According to B3LYP-D4/C-PCM with no outer waters, aqueous [HfCl(OH)4(H2O)]⁻ (octahedral, singlet) has a bond length d(Hf-Cl) of 2.647 Å, a length of the shortest Hf–OH bond of 2.022 Å, a longest Hf–OH bond length of 2.060 Å and a bond length R(Hf–OH₂) of 2.377 Å.
According to B3LYP-D4/C-PCM with no outer waters, the aqueous [HfCl(OH)5]²⁻ ion (singlet state, octahedral geometry) has a bond length d(Hf-Cl) of 2.704 Å, a length of the shortest Hf–OH bond of 2.062 Å and a longest Hf–OH bond length of 2.107 Å.